{"compound": "BaSn2Ge2", "space_group": "I4/mmm", "system": "Ge_Sn^×, 25-site supercell, all Δμ = 0 relative to the elemental phases", "method": "DFT-r2SCAN", "defect formation energy [eV]": 0.21}
{"compound": "HfZr2S2Te2Se2", "space_group": "Cm", "method": "TM", "computed VBM–CBM gap [eV]": 0.00}
{"compound": "NiCu5", "space_group": "Amm2", "system": "(010) facet, 5.0 Å thick layer", "method": "DFT-r2SCAN", "work function φ [eV]": 4.33}
{"compound": "BeOsSi", "space_group": "I4mm", "system": "N_Si, substituted fraction x = 1/9", "method": "DFT-r2SCAN", "computed width of the largest electronic gap close to E_F [eV]": 0.374, "computed highest occupied to lowest unoccupied eigenvalue gap [eV]": 0.000}
{"compound": "V3Cr", "space_group": "Immm", "system": "(010) facet, 4.1 Å thick layer", "method": "TM", "DOS within ~0.2 eV of E_F [states/eV per atom]": 1.570}
{"compound": "CaYNi2As2", "space_group": "P6_3/mmc", "system": "Ca_As^×, 36-site supercell, all Δμ = 0 relative to the elemental phases", "method": "PET-OMat-S (machine-learned potential)", "defect formation energy [eV]": 3.88}
{"compound": "AuAg2", "space_group": "Immm", "system": "Cd_Au, substituted fraction x = 1/9", "method": "DFT-PBEsol", "DOS within ~0.4 eV of E_F [states/eV per atom]": 0.294}
{"compound": "RhCoNiAl3", "space_group": "P4mm", "system": "(110) facet, 4.1 Å thick layer", "method": "DFT-PBEsol", "magnetic moment per atom [Bohr magnetons per atom]": 0.00}
{"compound": "Nb5IrRh4", "space_group": "P4/mmm", "system": "(110) surface, 8.0 Å film", "method": "DFT-r2SCAN", "computed VBM–CBM gap [eV]": 0.00}
{"compound": "Sc5SbTe5", "space_group": "P-1", "system": "neutral Te vacancy (site 3 of 3), 33-atom cell, from the pure elements", "method": "DFT-r2SCAN", "defect formation energy [eV]": 3.96}
{"compound": "Sn2Se3", "space_group": "P-3m1", "system": "sheet, 1 layer", "method": "HSE06+D3(BJ)", "work function φ [eV]": 5.05}
{"compound": "manganese disilicide", "system": "(001) film, ≈15 Å thick, Si → Sn substitution at the outermost Si sites", "method": "HSEsol", "remark": "doubtful", "work function φ [eV]": 4.81}
{"compound": "SnPt2S2Se4", "space_group": "C2/m", "system": "sheet, number of layers: 2", "method": "HSE06+D3", "ionization energy [eV]": 6.19}
{"compound": "ordered In1.5Ga0.5S3", "space_group": "P1", "method": "HSE03", "computed VBM–CBM gap [eV]": 2.04}
{"compound": "Pt3Ag4", "space_group": "R3", "system": "neutral N interstitial, 28-atom cell", "method": "DFT-PBEsol", "DOS within ~0.4 eV of E_F [states/eV per atom]": 0.526}
{"compound": "MgZrSb2", "space_group": "P-3m1", "method": "PET-OMat-S (machine-learned potential)", "remark": "without LO-TO splitting", "maximum zone-center phonon frequency (no LO-TO splitting) [cm-1]": 237}
{"compound": "Ca2Cu4Si3P", "space_group": "P4mm", "system": "Si_P^×, 40-site supercell, all Δμ = 0 relative to the elemental phases", "method": "DFT-PBEsol", "defect formation energy [eV]": 0.70}
{"compound": "Zr4AuGa", "space_group": "P4/mcc", "method": "DFT-PBEsol", "elastic stiffness c33 [GPa]": 184.6, "elastic stiffness c44 [GPa]": 54.39, "Poisson's ratio ν_H in the Hill approximation": 0.361, "polycrystalline longitudinal elastic wave velocity v_l [km s⁻¹]": 4.502, "speed of sound (shear waves, polycrystal) [km s⁻¹]": 2.100, "Θ_D (elastic) [K]": 258.8}
{"compound": "ordered Sc0.75Ga0.25N", "space_group": "C2/m", "system": "Sn_Ga, substituted fraction x = 1/4", "method": "BLYP", "computed width of the largest electronic gap close to E_F [eV]": 0.787, "computed highest occupied to lowest unoccupied eigenvalue gap [eV]": 0.000}
{"compound": "ordered In0.6Ga0.4As0.4Sb0.6", "space_group": "R3m", "system": "Ge_As (next to 4 In), substituted fraction x = 1/8", "method": "mBEEF", "remark": "doubtful: it includes the strain energy of another functional's geometry", "ΔE_sub [eV]": 1.15}
{"compound": "SrCaTi2N4", "space_group": "P4mm", "method": "DFT-r2SCAN", "a-axis lattice constant [angstrom]": 3.839, "lattice constant c [angstrom]": 7.620}
{"compound": "Mg2Cd2Zn4AsTe7", "space_group": "Cm", "system": "middle pair", "method": "DFT-r2SCAN", "a-axis lattice constant [angstrom]": 27.22, "b-axis length [angstrom]": 8.733, "lattice constant c [angstrom]": 8.647, "shortest As···As pair distance d_min [angstrom]": 6.145}
{"compound": "ScNi2Ge3", "space_group": "I4/mmm", "system": "(001) surface, 11.9 Å film", "method": "HISS", "remark": "doubtful: it includes the strain energy of another functional's geometry", "E_surf [J/m^2]": 1.57}
{"compound": "Ge4C", "space_group": "C2/m", "method": "DFT-PBEsol", "volume per atom [A^3/atom]": 17.9}